According to HSE06, Si on N's site next to interstitial H in β-Si3N4 (space group P63/m) (charge -1, spin 1/2, on the N site with 3 Si at a mean 1.74 Å, about C1 symmetry, nucleus: N with 3 Si at 1.71 to 1.77 Å, 3.26 Å from the atom with the most spin) (remark: this charge is never the stable one) has an isotropic ¹⁴N hyperfine coupling a of 14.3 MHz, an axial ¹⁴N hyperfine coupling b (A∥ = a + 2b) of 1.19 MHz, a quadrupole coupling eQVzz/h of ¹⁴N of -2.12 MHz, a field-gradient asymmetry η of 0.30, a net spin on the atom (in its Voronoi cell) of 0.032 electrons and a net s spin on the atom (in its PAW sphere) of 0.005 electrons.